Relaxed structures from a DFT study of the etch step (*N)(*O)2Si(OH) + H2O(g) → (*N)(*O)Si(OH)2 + *OH (H2O breaking the Si-O back bond, with a neighbouring group of the surface as the proton's relay) on amorphous Si2N2O with 1.7 NH2, 3.4 OH and 3.4 NH per nm²

They can include metastable forms, forms that only their symmetry keeps from distorting, and reference structures, such as a clean host or a free molecule. Many lattices were held, and may come from another functional. Learned potentials proposed many of the starting structures, and made any amorphous part.

A slab (25 H, 37 N, 20 O and 35 Si atoms), relaxed in r2SCAN+rVV10 with the first 43 atoms held:
117
Lattice="10.922 0 0 0.0679 10.7905 0 0 0 25" pbc="T T F"
H 0.708 9.594 6
H 10.115 7.177 6.79
N 0.896 10.101 6.853
H 7.609 5.787 6.981
H 4.85 7.588 7.139
H 3.106 3.447 7.18
H 0.412 4.178 7.151
H 6.426 8.573 7.28
H 3.903 5.499 7.486
H 7.761 3.693 7.649
O 9.733 1.228 7.785
H 4.053 0.94 7.923
N 7.094 8.241 7.956
Si 10.594 10.637 7.956
N 2.712 3.195 8.079
Si 4.576 6.609 8.206
Si 7.427 6.565 8.23
Si 10.137 7.73 8.165
N 9.49 9.339 8.226
N 7.232 0.273 8.261
Si 1.631 9.395 8.302
H 3.095 9.39 8.338
N 7.762 3.069 8.437
Si 1.142 3.917 8.402
H 6.286 0.528 8.525
Si 8.35 1.501 8.583
N 0.922 7.84 8.628
Si 3.59 1.934 8.909
Si 7.85 9.495 8.861
N 6.018 6.035 9.082
N 8.939 6.819 9.06
N 0.775 10.541 9.269
N 3.588 7.161 9.469
O 0.424 2.97 9.571
N 1.164 5.246 9.554
Si 1.85 6.815 9.665
O 4.874 2.335 9.835
O 2.588 1.441 10.069
Si 8.107 3.356 10.133
N 8.503 1.684 10.305
N 9.365 4.446 10.44
Si 9.002 6.091 10.548
Si 0.161 4.258 10.594
Si 1.459 0.439 10.607
N 7.656 9.654 10.611
Si 6.164 5.467 10.732
N 6.686 3.829 10.955
Si 3.832 7.175 11.188
Si 7.764 0.535 11.252
Si 5.566 2.565 11.291
O 10.337 6.612 11.284
N 2.101 7.257 11.346
O 2.454 10.035 11.268
N 7.525 6.312 11.396
O 4.796 5.89 11.501
N 0.433 1.04 11.885
N 6.26 1.099 11.956
O 4.386 8.372 12.144
Si 1.807 8.782 12.066
N 0.137 9.111 12.076
O 4.595 3.357 12.304
N 0.428 4.017 12.317
Si 7.961 9.208 12.321
Si 10.431 7.639 12.548
N 8.797 10.728 12.534
Si 10.464 10.616 12.679
Si 0.839 2.416 12.865
Si 8.015 6.419 13.037
N 8.835 7.92 12.981
N 2.453 2.224 13.333
Si 5.92 0.177 13.445
N 6.631 9.326 13.415
Si 3.683 3.366 13.613
Si 10.756 5.067 13.703
N 8.996 5.156 13.745
N 0.374 6.732 13.688
N 2.303 8.68 13.719
Si 3.976 8.978 13.661
N 4.308 10.681 13.755
O 3.187 4.816 14.119
O 10.898 2.154 14.257
N 6.909 6.464 14.319
O 10.716 10.481 14.313
Si 3.247 1.125 14.426
O 6.612 1.02 14.67
Si 6.425 8.091 14.7
O 6.726 3.744 14.774
Si 1.37 7.665 14.771
N 4.365 2.413 14.894
N 4.763 8.202 14.949
Si 7.727 5.015 14.967
N 0.61 4.57 15.15
Si 0.332 0.893 15.232
Si 6.024 2.387 15.347
H 4.231 7.457 15.399
H 10.852 9.167 15.423
N 2.011 0.675 15.522
Si 2.247 5.007 15.475
H 0.321 3.693 15.556
N 2.34 6.679 15.784
O 0.457 8.476 15.859
O 7.216 8.567 16.074
H 8.089 8.192 16.225
H 2.285 10.779 16.241
H 3.389 3.422 16.513
N 8.288 5.044 16.553
H 9.544 0.983 16.657
O 10.507 0.989 16.663
O 2.794 4.154 16.739
H 9.224 5.35 16.774
H 2.207 6.92 16.761
O 6.327 2.366 16.937
H 6.494 9.89 17.086
H 7.91 4.399 17.232
H 6.224 1.476 17.341
O 6.061 10.576 17.632
H 5.839 10.147 18.462

A slab (25 H, 37 N, 20 O and 35 Si atoms), relaxed in r2SCAN+rVV10 with the first 43 atoms held:
117
Lattice="10.922 0 0 0.0679 10.7905 0 0 0 25" pbc="T T F"
H 0.708 9.594 6
H 10.115 7.177 6.79
N 0.896 10.101 6.853
H 7.609 5.787 6.981
H 4.85 7.588 7.139
H 3.106 3.447 7.18
H 0.412 4.178 7.151
H 6.426 8.573 7.28
H 3.903 5.499 7.486
H 7.761 3.693 7.649
O 9.733 1.228 7.785
H 4.053 0.94 7.923
N 7.094 8.241 7.956
Si 10.594 10.637 7.956
N 2.712 3.195 8.079
Si 4.576 6.609 8.206
Si 7.427 6.565 8.23
Si 10.137 7.73 8.165
N 9.49 9.339 8.226
N 7.232 0.273 8.261
Si 1.631 9.395 8.302
H 3.095 9.39 8.338
N 7.762 3.069 8.437
Si 1.142 3.917 8.402
H 6.286 0.528 8.525
Si 8.35 1.501 8.583
N 0.922 7.84 8.628
Si 3.59 1.934 8.909
Si 7.85 9.495 8.861
N 6.018 6.035 9.082
N 8.939 6.819 9.06
N 0.775 10.541 9.269
N 3.588 7.161 9.469
O 0.424 2.97 9.571
N 1.164 5.246 9.554
Si 1.85 6.815 9.665
O 4.874 2.335 9.835
O 2.588 1.441 10.069
Si 8.107 3.356 10.133
N 8.503 1.684 10.305
N 9.365 4.446 10.44
Si 9.002 6.091 10.548
Si 0.161 4.258 10.594
Si 1.462 0.436 10.608
N 7.66 9.669 10.603
Si 6.168 5.47 10.734
N 6.691 3.834 10.95
Si 3.82 7.163 11.189
Si 7.771 0.55 11.272
Si 5.561 2.583 11.29
O 10.332 6.615 11.288
N 2.09 7.246 11.346
O 2.451 10.016 11.255
N 7.527 6.31 11.415
O 4.804 5.898 11.504
N 0.457 1.043 11.892
N 6.268 1.13 11.988
Si 1.789 8.774 12.056
N 0.124 9.112 12.072
O 4.358 8.352 12.161
O 4.581 3.392 12.264
N 0.431 4.023 12.315
Si 7.976 9.204 12.283
N 8.803 10.722 12.544
Si 10.425 7.64 12.554
Si 10.479 10.627 12.696
Si 0.88 2.428 12.869
N 8.829 7.922 12.983
Si 8.031 6.406 13.061
N 6.592 9.314 13.31
Si 5.859 0.181 13.425
N 2.486 2.252 13.367
Si 3.782 3.341 13.648
Si 10.748 5.05 13.714
N 0.348 6.725 13.701
N 2.264 8.665 13.718
Si 3.918 8.977 13.655
N 4.26 10.656 13.723
N 8.973 5.134 13.777
O 3.269 4.802 14.142
O 10.904 2.168 14.23
O 10.747 10.489 14.319
Si 3.272 1.141 14.449
N 6.933 6.511 14.371
Si 6.362 8.106 14.535
O 6.578 0.765 14.789
N 4.512 2.331 14.834
Si 1.345 7.653 14.782
O 6.691 3.73 14.919
N 4.743 8.201 14.948
Si 7.705 4.993 15.032
N 0.643 4.561 15.143
Si 0.318 0.931 15.244
H 4.228 7.409 15.341
N 2.01 0.696 15.54
Si 2.281 4.997 15.452
H 10.837 9.156 15.479
H 7.169 10.093 15.539
Si 6.241 2.237 15.622
H 0.361 3.685 15.559
N 2.354 6.675 15.767
O 7.278 9.098 15.778
O 0.462 8.465 15.89
H 2.259 10.768 16.235
O 7.822 2.105 16.437
H 3.568 3.549 16.436
H 9.469 1.418 16.475
O 10.398 1.093 16.603
N 8.24 5.21 16.621
O 2.841 4.132 16.709
H 2.223 6.901 16.748
H 7.142 8.963 16.727
H 9.097 5.728 16.765
H 4.606 2.012 17.158
O 5.563 2.074 17.155
H 8.241 4.362 17.175
H 7.624 1.962 17.369

A slab (25 H, 37 N, 20 O and 35 Si atoms), relaxed in r2SCAN+rVV10 with the first 43 atoms held:
117
Lattice="10.922 0 0 0.0679 10.7905 0 0 0 25" pbc="T T F"
H 0.708 9.594 6
H 10.115 7.177 6.79
N 0.896 10.101 6.853
H 7.609 5.787 6.981
H 4.85 7.588 7.139
H 3.106 3.447 7.18
H 0.412 4.178 7.151
H 6.426 8.573 7.28
H 3.903 5.499 7.486
H 7.761 3.693 7.649
O 9.733 1.228 7.785
H 4.053 0.94 7.923
N 7.094 8.241 7.956
Si 10.594 10.637 7.956
N 2.712 3.195 8.079
Si 4.576 6.609 8.206
Si 7.427 6.565 8.23
Si 10.137 7.73 8.165
N 9.49 9.339 8.226
N 7.232 0.273 8.261
Si 1.631 9.395 8.302
H 3.095 9.39 8.338
N 7.762 3.069 8.437
Si 1.142 3.917 8.402
H 6.286 0.528 8.525
Si 8.35 1.501 8.583
N 0.922 7.84 8.628
Si 3.59 1.934 8.909
Si 7.85 9.495 8.861
N 6.018 6.035 9.082
N 8.939 6.819 9.06
N 0.775 10.541 9.269
N 3.588 7.161 9.469
O 0.424 2.97 9.571
N 1.164 5.246 9.554
Si 1.85 6.815 9.665
O 4.874 2.335 9.835
O 2.588 1.441 10.069
Si 8.107 3.356 10.133
N 8.503 1.684 10.305
N 9.365 4.446 10.44
Si 9.002 6.091 10.548
Si 0.161 4.258 10.594
Si 1.462 0.436 10.608
N 7.661 9.672 10.603
Si 6.169 5.471 10.734
N 6.692 3.835 10.951
Si 3.82 7.16 11.187
Si 7.77 0.553 11.275
Si 5.557 2.588 11.291
O 10.332 6.615 11.288
N 2.09 7.244 11.346
O 2.451 10.014 11.252
N 7.528 6.31 11.418
O 4.805 5.898 11.503
N 0.458 1.042 11.893
N 6.269 1.137 11.996
Si 1.791 8.773 12.054
N 0.126 9.112 12.074
O 4.567 3.407 12.248
O 4.36 8.347 12.155
N 0.432 4.023 12.316
Si 7.976 9.205 12.283
N 8.803 10.723 12.545
Si 10.427 7.639 12.554
Si 10.48 10.626 12.696
Si 0.88 2.428 12.869
N 8.831 7.924 12.984
Si 8.035 6.409 13.064
N 6.591 9.313 13.304
Si 5.854 0.18 13.426
N 2.486 2.254 13.363
Si 3.789 3.333 13.645
Si 10.753 5.049 13.718
N 0.351 6.723 13.702
N 2.268 8.66 13.715
Si 3.923 8.965 13.65
N 4.257 10.642 13.71
N 8.978 5.135 13.78
O 10.905 2.168 14.23
O 3.296 4.786 14.185
O 10.745 10.489 14.321
Si 3.276 1.131 14.429
N 6.943 6.516 14.379
Si 6.371 8.115 14.542
O 6.579 0.735 14.809
N 4.544 2.295 14.776
Si 1.349 7.652 14.78
O 6.703 3.718 14.898
N 4.748 8.196 14.946
Si 7.705 4.99 15.03
N 0.651 4.554 15.146
Si 0.325 0.929 15.242
H 4.236 7.403 15.341
N 2.018 0.691 15.529
Si 2.283 4.994 15.471
H 10.841 9.155 15.477
H 7.144 10.139 15.509
Si 6.228 2.238 15.61
H 0.366 3.676 15.556
N 2.358 6.676 15.765
O 7.268 9.131 15.768
O 0.469 8.467 15.888
H 2.266 10.75 16.21
H 9.48 1.409 16.488
O 7.783 2.099 16.463
O 10.411 1.095 16.606
N 8.217 5.185 16.629
H 3.688 3.837 16.741
H 2.211 6.902 16.745
H 7.132 9.005 16.717
O 2.776 4.149 16.772
H 9.045 5.738 16.805
H 4.541 2.028 17.058
O 5.491 2.156 17.129
H 8.244 4.32 17.157
H 7.568 1.951 17.39

A slab (25 H, 37 N, 20 O and 35 Si atoms), relaxed in r2SCAN+rVV10 with the first 43 atoms held:
117
Lattice="10.922 0 0 0.0679 10.7905 0 0 0 25" pbc="T T F"
H 0.708 9.594 6
H 10.115 7.177 6.79
N 0.896 10.101 6.853
H 7.609 5.787 6.981
H 4.85 7.588 7.139
H 3.106 3.447 7.18
H 0.412 4.178 7.151
H 6.426 8.573 7.28
H 3.903 5.499 7.486
H 7.761 3.693 7.649
O 9.733 1.228 7.785
H 4.053 0.94 7.923
N 7.094 8.241 7.956
Si 10.594 10.637 7.956
N 2.712 3.195 8.079
Si 4.576 6.609 8.206
Si 7.427 6.565 8.23
Si 10.137 7.73 8.165
N 9.49 9.339 8.226
N 7.232 0.273 8.261
Si 1.631 9.395 8.302
H 3.095 9.39 8.338
N 7.762 3.069 8.437
Si 1.142 3.917 8.402
H 6.286 0.528 8.525
Si 8.35 1.501 8.583
N 0.922 7.84 8.628
Si 3.59 1.934 8.909
Si 7.85 9.495 8.861
N 6.018 6.035 9.082
N 8.939 6.819 9.06
N 0.775 10.541 9.269
N 3.588 7.161 9.469
O 0.424 2.97 9.571
N 1.164 5.246 9.554
Si 1.85 6.815 9.665
O 4.874 2.335 9.835
O 2.588 1.441 10.069
Si 8.107 3.356 10.133
N 8.503 1.684 10.305
N 9.365 4.446 10.44
Si 9.002 6.091 10.548
Si 0.161 4.258 10.594
Si 1.461 0.436 10.609
N 7.667 9.669 10.618
Si 6.165 5.469 10.73
N 6.69 3.831 10.955
Si 3.826 7.163 11.187
Si 7.773 0.544 11.266
Si 5.553 2.589 11.289
O 10.334 6.614 11.288
N 2.094 7.248 11.346
O 2.449 10.019 11.259
N 7.525 6.31 11.392
O 4.797 5.888 11.496
N 0.455 1.041 11.896
N 6.255 1.12 11.971
O 4.378 8.352 12.148
Si 1.795 8.773 12.063
N 0.126 9.111 12.086
O 4.567 3.401 12.261
N 0.43 4.021 12.32
Si 7.967 9.213 12.322
Si 10.418 7.637 12.557
N 8.798 10.742 12.562
Si 10.478 10.625 12.701
Si 0.872 2.426 12.872
Si 8.002 6.408 13.039
N 8.821 7.915 12.977
Si 5.828 0.143 13.368
N 2.48 2.245 13.364
N 6.617 9.339 13.39
Si 3.767 3.337 13.647
Si 10.742 5.056 13.716
N 0.349 6.726 13.704
N 2.283 8.655 13.716
Si 3.951 8.933 13.665
N 4.259 10.635 13.719
N 8.973 5.144 13.768
O 10.909 2.161 14.243
O 3.272 4.777 14.208
N 6.872 6.469 14.293
O 10.73 10.49 14.33
Si 3.271 1.121 14.427
O 6.565 0.909 14.728
Si 6.437 8.108 14.69
N 4.528 2.294 14.775
Si 1.352 7.658 14.778
H 7.407 0.527 15.031
O 6.663 3.807 14.95
Si 7.692 5.065 15.009
N 4.766 8.195 14.951
Si 0.337 0.917 15.246
N 0.627 4.553 15.153
H 4.255 7.434 15.398
N 2.025 0.674 15.528
Si 2.253 5.001 15.488
H 10.792 9.118 15.502
H 0.338 3.674 15.555
Si 6.096 2.426 15.684
N 2.344 6.68 15.78
O 0.471 8.464 15.893
O 7.358 8.636 15.937
H 2.279 10.732 16.207
O 7.603 2.063 16.51
H 7.737 7.95 16.498
O 10.46 1.09 16.636
H 9.531 1.38 16.566
N 8.272 5.319 16.585
H 9.222 5.657 16.684
O 2.708 4.15 16.804
H 2.159 6.908 16.752
H 4.381 2.42 17.076
H 3.634 4.231 17.059
O 5.331 2.545 17.174
H 8.093 4.588 17.261
H 7.396 1.849 17.425

A slab (25 H, 37 N, 20 O and 35 Si atoms), relaxed in r2SCAN+rVV10 with the first 43 atoms held:
117
Lattice="10.922 0 0 0.0679 10.7905 0 0 0 25" pbc="T T F"
H 0.708 9.594 6
H 10.115 7.177 6.79
N 0.896 10.101 6.853
H 7.609 5.787 6.981
H 4.85 7.588 7.139
H 3.106 3.447 7.18
H 0.412 4.178 7.151
H 6.426 8.573 7.28
H 3.903 5.499 7.486
H 7.761 3.693 7.649
O 9.733 1.228 7.785
H 4.053 0.94 7.923
N 7.094 8.241 7.956
Si 10.594 10.637 7.956
N 2.712 3.195 8.079
Si 4.576 6.609 8.206
Si 7.427 6.565 8.23
Si 10.137 7.73 8.165
N 9.49 9.339 8.226
N 7.232 0.273 8.261
Si 1.631 9.395 8.302
H 3.095 9.39 8.338
N 7.762 3.069 8.437
Si 1.142 3.917 8.402
H 6.286 0.528 8.525
Si 8.35 1.501 8.583
N 0.922 7.84 8.628
Si 3.59 1.934 8.909
Si 7.85 9.495 8.861
N 6.018 6.035 9.082
N 8.939 6.819 9.06
N 0.775 10.541 9.269
N 3.588 7.161 9.469
O 0.424 2.97 9.571
N 1.164 5.246 9.554
Si 1.85 6.815 9.665
O 4.874 2.335 9.835
O 2.588 1.441 10.069
Si 8.107 3.356 10.133
N 8.503 1.684 10.305
N 9.365 4.446 10.44
Si 9.002 6.091 10.548
Si 0.161 4.258 10.594
Si 1.461 0.436 10.609
N 7.667 9.669 10.618
Si 6.165 5.469 10.731
N 6.69 3.83 10.955
Si 3.826 7.163 11.187
Si 7.772 0.544 11.266
Si 5.553 2.588 11.289
O 10.333 6.616 11.288
N 2.094 7.248 11.346
O 2.449 10.019 11.258
N 7.525 6.31 11.392
O 4.797 5.888 11.495
N 0.454 1.042 11.896
N 6.254 1.119 11.97
O 4.38 8.351 12.148
Si 1.794 8.774 12.062
N 0.125 9.113 12.087
O 4.567 3.4 12.261
N 0.431 4.022 12.319
Si 7.967 9.213 12.323
Si 10.418 7.638 12.557
N 8.797 10.743 12.562
Si 10.477 10.626 12.701
Si 0.873 2.427 12.87
Si 8.003 6.408 13.039
N 8.821 7.916 12.979
Si 5.828 0.143 13.369
N 2.48 2.246 13.363
N 6.618 9.339 13.394
Si 3.767 3.339 13.646
Si 10.745 5.057 13.715
N 0.351 6.728 13.703
N 2.284 8.658 13.715
Si 3.952 8.935 13.663
N 4.259 10.636 13.72
N 8.977 5.144 13.767
O 10.907 2.165 14.241
O 3.274 4.78 14.206
N 6.874 6.466 14.294
O 10.727 10.494 14.331
Si 3.27 1.123 14.428
O 6.564 0.912 14.727
Si 6.436 8.105 14.693
N 4.526 2.296 14.775
Si 1.355 7.661 14.776
O 6.667 3.806 14.948
H 7.406 0.532 15.031
Si 7.696 5.062 15.008
N 4.766 8.197 14.95
Si 0.335 0.922 15.246
N 0.631 4.555 15.153
H 4.249 7.445 15.405
N 2.022 0.68 15.529
Si 2.256 5.006 15.487
H 10.797 9.123 15.501
H 0.341 3.676 15.556
Si 6.093 2.431 15.686
N 2.348 6.684 15.779
O 0.474 8.467 15.892
O 7.351 8.623 15.949
H 2.277 10.744 16.214
O 7.595 2.056 16.515
H 7.757 7.928 16.481
O 10.456 1.102 16.634
H 9.525 1.387 16.564
N 8.283 5.313 16.583
H 9.244 5.618 16.676
O 2.712 4.157 16.805
H 2.159 6.912 16.751
H 4.375 2.472 17.07
H 3.622 4.29 17.094
O 5.328 2.571 17.172
H 8.079 4.597 17.268
H 7.386 1.851 17.432

A slab (25 H, 37 N, 20 O and 35 Si atoms), relaxed in r2SCAN+rVV10 with the first 43 atoms held:
117
Lattice="10.922 0 0 0.0679 10.7905 0 0 0 25" pbc="T T F"
H 0.708 9.594 6
H 10.115 7.177 6.79
N 0.896 10.101 6.853
H 7.609 5.787 6.981
H 4.85 7.588 7.139
H 3.106 3.447 7.18
H 0.412 4.178 7.151
H 6.426 8.573 7.28
H 3.903 5.499 7.486
H 7.761 3.693 7.649
O 9.733 1.228 7.785
H 4.053 0.94 7.923
N 7.094 8.241 7.956
Si 10.594 10.637 7.956
N 2.712 3.195 8.079
Si 4.576 6.609 8.206
Si 7.427 6.565 8.23
Si 10.137 7.73 8.165
N 9.49 9.339 8.226
N 7.232 0.273 8.261
Si 1.631 9.395 8.302
H 3.095 9.39 8.338
N 7.762 3.069 8.437
Si 1.142 3.917 8.402
H 6.286 0.528 8.525
Si 8.35 1.501 8.583
N 0.922 7.84 8.628
Si 3.59 1.934 8.909
Si 7.85 9.495 8.861
N 6.018 6.035 9.082
N 8.939 6.819 9.06
N 0.775 10.541 9.269
N 3.588 7.161 9.469
O 0.424 2.97 9.571
N 1.164 5.246 9.554
Si 1.85 6.815 9.665
O 4.874 2.335 9.835
O 2.588 1.441 10.069
Si 8.107 3.356 10.133
N 8.503 1.684 10.305
N 9.365 4.446 10.44
Si 9.002 6.091 10.548
Si 0.161 4.258 10.594
Si 1.459 0.438 10.608
N 7.649 9.662 10.607
Si 6.159 5.465 10.726
N 6.684 3.828 10.956
Si 3.83 7.181 11.188
Si 7.768 0.54 11.262
Si 5.558 2.573 11.3
O 10.34 6.6 11.291
N 2.1 7.254 11.348
O 2.451 10.034 11.273
N 7.52 6.312 11.373
O 4.798 5.901 11.502
N 0.438 1.042 11.889
N 6.263 1.114 11.978
O 4.363 8.385 12.144
Si 1.809 8.778 12.071
N 0.137 9.107 12.074
O 4.579 3.389 12.295
N 0.43 4.013 12.321
Si 7.952 9.198 12.309
Si 10.42 7.641 12.548
N 8.803 10.712 12.533
Si 10.47 10.612 12.68
Si 0.856 2.411 12.871
Si 7.986 6.408 13.013
N 8.82 7.906 12.964
N 2.473 2.223 13.348
Si 5.929 0.155 13.436
N 6.601 9.288 13.37
Si 3.682 3.387 13.617
Si 10.729 5.08 13.677
N 8.982 5.167 13.738
N 0.367 6.741 13.695
N 2.302 8.681 13.73
Si 3.978 8.98 13.673
N 4.319 10.688 13.784
O 3.134 4.812 14.157
O 10.927 2.146 14.271
N 6.838 6.426 14.252
O 10.76 10.472 14.309
Si 3.298 1.157 14.458
O 6.742 0.914 14.634
Si 6.435 8.073 14.677
Si 1.364 7.673 14.777
N 4.402 2.466 14.893
O 6.93 3.704 14.995
Si 7.752 5.104 15.003
N 4.769 8.2 14.953
N 0.529 4.573 15.147
Si 0.363 0.877 15.235
H 4.252 7.455 15.414
H 6.827 0.423 15.461
H 0.234 3.673 15.496
Si 2.151 5.01 15.473
H 10.776 9.098 15.512
N 2.051 0.729 15.571
N 2.311 6.664 15.809
Si 5.724 2.999 15.855
O 0.483 8.472 15.901
O 7.363 8.511 15.953
H 2.249 0.014 16.266
H 7.854 7.77 16.343
N 8.375 5.544 16.531
H 9.382 5.555 16.637
H 9.575 0.904 16.658
O 10.536 0.972 16.668
H 2.484 3.196 16.75
O 2.598 4.155 16.807
O 5.288 4.259 16.825
H 2.119 6.908 16.776
O 6.249 1.847 16.92
H 4.338 4.325 17.023
H 7.916 5.202 17.364
H 6.17 2.163 17.824

A slab (25 H, 37 N, 20 O and 35 Si atoms), relaxed in r2SCAN+rVV10 with the first 43 atoms held:
117
Lattice="10.922 0 0 0.0679 10.7905 0 0 0 25" pbc="T T F"
H 0.708 9.594 6
H 10.115 7.177 6.79
N 0.896 10.101 6.853
H 7.609 5.787 6.981
H 4.85 7.588 7.139
H 3.106 3.447 7.18
H 0.412 4.178 7.151
H 6.426 8.573 7.28
H 3.903 5.499 7.486
H 7.761 3.693 7.649
O 9.733 1.228 7.785
H 4.053 0.94 7.923
N 7.094 8.241 7.956
Si 10.594 10.637 7.956
N 2.712 3.195 8.079
Si 4.576 6.609 8.206
Si 7.427 6.565 8.23
Si 10.137 7.73 8.165
N 9.49 9.339 8.226
N 7.232 0.273 8.261
Si 1.631 9.395 8.302
H 3.095 9.39 8.338
N 7.762 3.069 8.437
Si 1.142 3.917 8.402
H 6.286 0.528 8.525
Si 8.35 1.501 8.583
N 0.922 7.84 8.628
Si 3.59 1.934 8.909
Si 7.85 9.495 8.861
N 6.018 6.035 9.082
N 8.939 6.819 9.06
N 0.775 10.541 9.269
N 3.588 7.161 9.469
O 0.424 2.97 9.571
N 1.164 5.246 9.554
Si 1.85 6.815 9.665
O 4.874 2.335 9.835
O 2.588 1.441 10.069
Si 8.107 3.356 10.133
N 8.503 1.684 10.305
N 9.365 4.446 10.44
Si 9.002 6.091 10.548
Si 0.161 4.258 10.594
Si 1.457 0.441 10.609
N 7.655 9.653 10.612
Si 6.16 5.464 10.727
N 6.686 3.827 10.955
Si 3.832 7.177 11.189
Si 7.766 0.535 11.251
Si 5.566 2.564 11.29
O 10.335 6.609 11.291
N 2.101 7.257 11.347
O 2.449 10.033 11.27
N 7.522 6.309 11.383
O 4.794 5.89 11.498
N 0.434 1.041 11.889
N 6.259 1.098 11.949
O 4.389 8.373 12.148
Si 1.8 8.781 12.067
N 0.13 9.109 12.075
O 4.608 3.358 12.315
N 0.419 4.017 12.324
Si 7.962 9.212 12.324
N 8.797 10.73 12.535
Si 10.421 7.641 12.554
Si 10.465 10.617 12.685
Si 0.835 2.415 12.876
Si 7.997 6.412 13.022
N 8.821 7.913 12.977
N 2.455 2.231 13.334
Si 5.918 0.185 13.44
N 6.635 9.337 13.424
Si 3.683 3.373 13.616
Si 10.746 5.071 13.707
N 0.362 6.738 13.698
N 2.3 8.681 13.719
Si 3.973 8.985 13.662
N 8.98 5.157 13.756
N 4.307 10.69 13.756
O 3.179 4.82 14.118
O 10.903 2.147 14.271
N 6.847 6.443 14.263
O 10.721 10.472 14.312
Si 3.242 1.132 14.43
O 6.617 1.035 14.654
Si 6.427 8.085 14.681
Si 1.367 7.671 14.776
N 4.363 2.427 14.904
O 6.749 3.746 14.901
Si 7.704 5.058 14.972
N 4.767 8.22 14.955
N 0.597 4.575 15.158
Si 0.321 0.879 15.252
Si 6.01 2.365 15.381
H 4.235 7.474 15.404
N 2.012 0.682 15.523
H 0.333 3.673 15.528
Si 2.239 5.011 15.475
H 10.811 9.132 15.47
N 2.342 6.682 15.783
O 0.472 8.475 15.883
O 7.351 8.465 16.004
H 2.218 0.011 16.256
H 7.796 7.689 16.382
H 3.359 3.408 16.513
N 8.28 5.353 16.549
H 9.284 5.454 16.647
O 10.51 0.955 16.676
O 2.789 4.16 16.739
H 7.775 10.038 16.727
H 9.58 0.66 16.774
H 2.207 6.924 16.759
O 6.22 2.202 16.979
H 6.782 1.438 17.212
O 7.99 0.024 17.265
H 7.907 4.799 17.31
H 8.202 10.458 18.148

A slab (25 H, 37 N, 20 O and 35 Si atoms), relaxed in r2SCAN+rVV10 with the first 43 atoms held:
117
Lattice="10.922 0 0 0.0679 10.7905 0 0 0 25" pbc="T T F"
H 0.708 9.594 6
H 10.115 7.177 6.79
N 0.896 10.101 6.853
H 7.609 5.787 6.981
H 4.85 7.588 7.139
H 3.106 3.447 7.18
H 0.412 4.178 7.151
H 6.426 8.573 7.28
H 3.903 5.499 7.486
H 7.761 3.693 7.649
O 9.733 1.228 7.785
H 4.053 0.94 7.923
N 7.094 8.241 7.956
Si 10.594 10.637 7.956
N 2.712 3.195 8.079
Si 4.576 6.609 8.206
Si 7.427 6.565 8.23
Si 10.137 7.73 8.165
N 9.49 9.339 8.226
N 7.232 0.273 8.261
Si 1.631 9.395 8.302
H 3.095 9.39 8.338
N 7.762 3.069 8.437
Si 1.142 3.917 8.402
H 6.286 0.528 8.525
Si 8.35 1.501 8.583
N 0.922 7.84 8.628
Si 3.59 1.934 8.909
Si 7.85 9.495 8.861
N 6.018 6.035 9.082
N 8.939 6.819 9.06
N 0.775 10.541 9.269
N 3.588 7.161 9.469
O 0.424 2.97 9.571
N 1.164 5.246 9.554
Si 1.85 6.815 9.665
O 4.874 2.335 9.835
O 2.588 1.441 10.069
Si 8.107 3.356 10.133
N 8.503 1.684 10.305
N 9.365 4.446 10.44
Si 9.002 6.091 10.548
Si 0.161 4.258 10.594
Si 1.455 0.441 10.61
N 7.656 9.654 10.613
Si 6.16 5.464 10.727
N 6.687 3.827 10.954
Si 3.833 7.176 11.189
Si 7.77 0.534 11.252
Si 5.569 2.563 11.289
O 10.335 6.609 11.291
N 2.102 7.258 11.347
O 2.448 10.035 11.271
N 7.521 6.308 11.384
O 4.792 5.885 11.496
N 0.427 1.04 11.887
N 6.265 1.101 11.955
O 4.396 8.371 12.143
Si 1.8 8.781 12.068
N 0.13 9.109 12.08
O 4.617 3.358 12.32
N 0.418 4.018 12.323
Si 7.963 9.213 12.327
N 8.797 10.73 12.537
Si 10.421 7.64 12.555
Si 10.465 10.616 12.694
Si 0.825 2.413 12.873
Si 7.996 6.411 13.024
N 8.82 7.911 12.976
N 2.451 2.229 13.309
Si 5.923 0.183 13.441
N 6.639 9.34 13.43
Si 3.665 3.378 13.598
Si 10.748 5.073 13.707
N 0.365 6.739 13.698
N 2.308 8.679 13.717
Si 3.981 8.98 13.658
N 4.312 10.689 13.745
N 8.984 5.16 13.755
O 3.165 4.825 14.101
O 10.906 2.15 14.271
N 6.851 6.438 14.27
O 10.718 10.475 14.318
Si 3.232 1.123 14.399
O 6.597 1.046 14.669
Si 6.438 8.087 14.694
Si 1.37 7.675 14.775
N 4.343 2.432 14.896
O 6.787 3.734 14.919
Si 7.724 5.067 14.983
N 4.773 8.219 14.953
N 0.596 4.576 15.158
Si 0.316 0.882 15.264
Si 5.987 2.39 15.352
H 4.239 7.479 15.408
N 2.017 0.671 15.497
H 0.326 3.68 15.538
Si 2.235 5.017 15.467
H 10.808 9.129 15.493
N 2.347 6.683 15.782
O 0.485 8.476 15.887
O 7.362 8.479 16
H 2.284 10.757 16.2
H 3.34 3.384 16.412
H 7.774 7.716 16.434
N 8.296 5.349 16.558
O 10.548 0.971 16.693
O 2.812 4.145 16.708
H 9.292 5.503 16.662
H 2.205 6.924 16.758
H 7.922 10.099 16.751
H 9.627 0.619 16.876
O 6.216 2.268 16.976
H 7.526 0.771 17.147
O 8.179 0.067 17.272
H 7.941 4.792 17.323
H 5.485 1.953 17.513
